Calculated properties

Within DFT-r2SCAN, In4PAsBi2 (space group P-42m) is found to have a formation energy of -0.17 eV per atom. Within DFT-PBEsol, orthorhombic Pt4AuCuSn2 (space group No. 38) is found to have a formation energy of -0.26 eV per atom.